r2SCAN meta-GGA run on orthorhombic CaTiO3 (Pnma) finished: formation energy per atom = -3.45 eV per atom; vs experimental value: formation enthalpy -1658.5 kJ/mol (perovskite, 298 K)
r2SCAN meta-GGA run on Sc2O2S (#194) finished: formation energy per atom = -3.34 eV per atom; vs experimental value: formation enthalpy -1828 kJ/mol, or -3.789 eV/atom (hexagonal, 298 K)